Simulation summary

RbV5Te8 [C2/m, No. 12]; r2SCAN+rVV10; average QTAIM atomic volume of Rb 28.3 Å^3; average QTAIM atomic volume of V 12.0 Å^3; average QTAIM atomic volume of Te 35.6 Å^3
Li4Ga3Si3O12Br sodalite; DFT (r2SCAN); average Bader charge of Li 0.91 e; average Bader charge of Ga 1.98 e; average Bader charge of Si 3.32 e; average Bader charge of O -1.56 e; average Bader charge of Br -0.88 e